Computed values

Sr₂Rh₄CuSn₃ [P-4m2, no. 115] by DFT (r2SCAN) => 4d-projected electron count per Rh site in the occupied bands 8.6, Rh 4d-band center vs. EF (occupied states) -2.23 eV, 3d-projected electron count per Cu site in the occupied bands 9.8, Cu 3d-band center vs. EF (occupied states) -2.40 eV, 5s-projected electron count per Sn site in the occupied bands 1.5, Sn 5s-band center vs. EF (occupied states) -7.89 eV
Y₄CoPt₃ [Pmm2, no. 25] by DFT (r2SCAN) => 4d-projected electron count per Y site in the occupied bands 2.0, Y 4d-band center vs. EF (occupied states) -2.50 eV, 5d-projected electron count per Pt site in the occupied bands 9.0, Pt 5d-band center vs. EF (occupied states) -3.57 eV, 3d-projected electron count per Co site in the occupied bands 7.8, Co 3d-band center vs. EF (occupied states) -2.10 eV
Rb₂Cu(H₂P₂O₇)₂·2H₂O [P-1, no. 2] by r2SCAN+U => 3p-projected electron count per P site in the occupied bands 1.1, centre of gravity of the occupied P 3p states with respect to the top of the valence band -5.74 eV, 2p-projected electron count per O site in the occupied bands 5.0, centre of gravity of the occupied O 2p states with respect to the top of the valence band -3.32 eV
Y2IrAs [Amm2] by DFT (r2SCAN) => 4d-projected electron count per Y site in the occupied bands 2.0, Y 4d-band center vs. EF (occupied states) -2.30 eV, 5d-projected electron count per Ir site in the occupied bands 8.2, Ir 5d-band center vs. EF (occupied states) -1.99 eV, 4s-projected electron count per As site in the occupied bands 1.5, As 4s-band center vs. EF (occupied states) -11.07 eV
RaMg(CO₃)₂ [R-3m, no. 166] by DFT (r2SCAN) => 2p-projected electron count per C site in the occupied bands 1.4, centre of gravity of the occupied C 2p states with respect to the top of the valence band -6.26 eV, 2p-projected electron count per O site in the occupied bands 4.9, centre of gravity of the occupied O 2p states with respect to the top of the valence band -3.45 eV
Zr3FeAl3Ge2 [P-62m] by DFT (r2SCAN) => 4s-projected electron count per Ge site in the occupied bands 1.2, Ge 4s-band center vs. EF (occupied states) -9.76 eV, 4p-projected electron count per Ge site in the occupied bands 3.1, Ge 4p-band center vs. EF (occupied states) -3.70 eV
Cs₄Pd(PO₄)₂ [P-1, no. 2] by DFT (r2SCAN) => 2p-projected electron count per O site in the occupied bands 5.1, centre of gravity of the occupied O 2p states with respect to the top of the valence band -3.06 eV
Sc₅Sn₃Si [P6₃/mcm, no. 193] by DFT (r2SCAN) => 3d-projected electron count per Sc site in the occupied bands 1.9, Sc 3d-band center vs. EF (occupied states) -1.55 eV, 5s-projected electron count per Sn site in the occupied bands 1.4, Sn 5s-band center vs. EF (occupied states) -7.49 eV, 5p-projected electron count per Sn site in the occupied bands 3.3, Sn 5p-band center vs. EF (occupied states) -2.26 eV
NbSeS [P63mc] by r2SCAN+rVV10 => 4d-projected electron count per Nb site in the occupied bands 4.0, 4p-projected electron count per Se site in the occupied bands 4.3, centre of gravity of the occupied Se 4p states with respect to the top of the valence band -2.68 eV, 3p-projected electron count per S site in the occupied bands 4.4, centre of gravity of the occupied S 3p states with respect to the top of the valence band -3.18 eV
PdPtAgSn [F-43m, no. 216] by DFT (r2SCAN) => 5s-projected electron count per Sn site in the occupied bands 1.4, Sn 5s-band center vs. EF (occupied states) -8.42 eV, 5p-projected electron count per Sn site in the occupied bands 2.8, Sn 5p-band center vs. EF (occupied states) -4.23 eV
Mg3Al14O24 [Cm] by DFT (r2SCAN) => 3p-projected electron count per Al site in the occupied bands 0.7, centre of gravity of the occupied Al 3p states with respect to the top of the valence band -4.11 eV, 2p-projected electron count per O site in the occupied bands 5.2, centre of gravity of the occupied O 2p states with respect to the top of the valence band -2.99 eV
LaPt3Au2 [P6/mmm] by DFT (r2SCAN) => 5d-projected electron count per Au site in the occupied bands 9.6, Au 5d-band center vs. EF (occupied states) -4.93 eV
LaMg3Sn2 [C2/m] by DFT (r2SCAN) => 5d-projected electron count per La site in the occupied bands 2.3, La 5d-band center vs. EF (occupied states) -2.08 eV, 4f-projected electron count per La site in the occupied bands 0.2, La 4f-band center vs. EF (occupied states) -1.38 eV, 5s-projected electron count per Sn site in the occupied bands 1.6, Sn 5s-band center vs. EF (occupied states) -7.84 eV
DyFe₃(BO₃)₄ [P3₁21, no. 152] by r2SCAN+U => 2p-projected electron count per O site in the occupied bands 5.0, centre of gravity of the occupied O 2p states with respect to the top of the valence band -3.15 eV
Y₂CoIr₄P₃ [P-4m2, no. 115] by DFT (r2SCAN) => 4d-projected electron count per Y site in the occupied bands 2.2, Y 4d-band center vs. EF (occupied states) -3.32 eV, 3d-projected electron count per Co site in the occupied bands 7.7, Co 3d-band center vs. EF (occupied states) -2.72 eV, 5d-projected electron count per Ir site in the occupied bands 7.9, Ir 5d-band center vs. EF (occupied states) -3.91 eV
chalcopyrite CuInTe₂ by r2SCAN+rVV10 => 3d-projected electron count per Cu site in the occupied bands 9.8, centre of gravity of the occupied Cu 3d states with respect to the top of the valence band -2.32 eV, 5s-projected electron count per In site in the occupied bands 1.2, centre of gravity of the occupied In 5s states with respect to the top of the valence band -6.45 eV, 5p-projected electron count per In site in the occupied bands 1.7, 5s-projected electron count per Te site in the occupied bands 1.7
KMn₆(P₃O₁₀)(P₂O₇)₂ [P2₁/m, no. 11] by r2SCAN+U => 2p-projected electron count per O site in the occupied bands 5.1, centre of gravity of the occupied O 2p states with respect to the top of the valence band -4.21 eV
Pb3Sn4S8 [C2/m] by r2SCAN+rVV10 => 3p-projected electron count per S site in the occupied bands 4.6, S 3p-band center vs. EF (occupied states) -3.50 eV
Ni₈SbP₂ [C2/m, no. 12] by DFT (r2SCAN) => 3p-projected electron count per P site in the occupied bands 3.8, P 3p-band center vs. EF (occupied states) -5.98 eV
Ba₄CoOs₂O₁₂ [R-3m, no. 166] by r2SCAN+U => 2p-projected electron count per O site in the occupied bands 5.0, O 2p-band center vs. EF (occupied states) -3.70 eV
Ti₃CuGa₂ [Cmmm, no. 65] by DFT (r2SCAN) => 4p-projected electron count per Ga site in the occupied bands 2.6, Ga 4p-band center vs. EF (occupied states) -3.01 eV
Ag₅MnTe₆ [C2/m, no. 12] by r2SCAN+rVV10 => 5p-projected electron count per Te site in the occupied bands 4.6, Te 5p-band center vs. EF (occupied states) -2.92 eV
Bi₂OS₂ [Ibam, no. 72] by r2SCAN+rVV10 => 3p-projected electron count per S site in the occupied bands 4.7, centre of gravity of the occupied S 3p states with respect to the top of the valence band -1.86 eV
Sr₄As₂Se [Fd-3m, no. 227] by r2SCAN+rVV10 => 4s-projected electron count per As site in the occupied bands 1.8, centre of gravity of the occupied As 4s states with respect to the top of the valence band -8.66 eV, 4p-projected electron count per As site in the occupied bands 5.0, centre of gravity of the occupied As 4p states with respect to the top of the valence band -0.55 eV, 4p-projected electron count per Se site in the occupied bands 5.4, centre of gravity of the occupied Se 4p states with respect to the top of the valence band -1.82 eV
C17H10BrNO3 [P-1] by r2SCAN+rVV10 => 2p-projected electron count per N site in the occupied bands 3.5, centre of gravity of the occupied N 2p states with respect to the top of the valence band -3.46 eV, 4p-projected electron count per Br site in the occupied bands 5.0, centre of gravity of the occupied Br 4p states with respect to the top of the valence band -2.66 eV
Bi₂CoFeO₆ [P4mm, no. 99] by r2SCAN+U => 3d-projected electron count per Fe site in the occupied bands 5.7, centre of gravity of the occupied Fe 3d states with respect to the top of the valence band -5.34 eV, 2p-projected electron count per O site in the occupied bands 5.1, centre of gravity of the occupied O 2p states with respect to the top of the valence band -2.90 eV
CeNiIn [P-62m, no. 189] by DFT (r2SCAN) => 5d-projected electron count per Ce site in the occupied bands 2.4, Ce 5d-band center vs. EF (occupied states) -2.13 eV, 4f-projected electron count per Ce site in the occupied bands 1.1, Ce 4f-band center vs. EF (occupied states) -0.40 eV, 3d-projected electron count per Ni site in the occupied bands 8.9, Ni 3d-band center vs. EF (occupied states) -1.77 eV
Ca₂ScPt₇As₃ [I-4m2, no. 119] by DFT (r2SCAN) => 3d-projected electron count per Sc site in the occupied bands 1.8, Sc 3d-band center vs. EF (occupied states) -3.29 eV, 5d-projected electron count per Pt site in the occupied bands 9.0, Pt 5d-band center vs. EF (occupied states) -3.65 eV, 4s-projected electron count per As site in the occupied bands 1.7, As 4s-band center vs. EF (occupied states) -12.24 eV
TlOsOBr4 [C2/m] by r2SCAN+rVV10 => 6s-projected electron count per Tl site in the occupied bands 1.8, Tl 6s-band center vs. EF (occupied states) -4.08 eV, 6p-projected electron count per Tl site in the occupied bands 0.8, Tl 6p-band center vs. EF (occupied states) -3.10 eV, 5d-projected electron count per Os site in the occupied bands 5.9, Os 5d-band center vs. EF (occupied states) -3.58 eV
C17H19ClN2Ti [P-1] by r2SCAN+rVV10 => 2p-projected electron count per C site in the occupied bands 2.9, centre of gravity of the occupied C 2p states with respect to the top of the valence band -4.91 eV, 3p-projected electron count per Cl site in the occupied bands 5.5, centre of gravity of the occupied Cl 3p states with respect to the top of the valence band -2.66 eV
Y₆Ir₂Ga [Immm, no. 71] by DFT (r2SCAN) => 4d-projected electron count per Y site in the occupied bands 2.0, Y 4d-band center vs. EF (occupied states) -1.79 eV, 5d-projected electron count per Ir site in the occupied bands 8.1, Ir 5d-band center vs. EF (occupied states) -2.80 eV, 4s-projected electron count per Ga site in the occupied bands 1.2, Ga 4s-band center vs. EF (occupied states) -6.10 eV
Hf₂V₃Si₄ [P2₁/c, no. 14] by DFT (r2SCAN) => 5d-projected electron count per Hf site in the occupied bands 3.3, Hf 5d-band center vs. EF (occupied states) -3.09 eV, 3d-projected electron count per V site in the occupied bands 4.1, V 3d-band center vs. EF (occupied states) -2.15 eV, 3p-projected electron count per Si site in the occupied bands 3.0, Si 3p-band center vs. EF (occupied states) -3.97 eV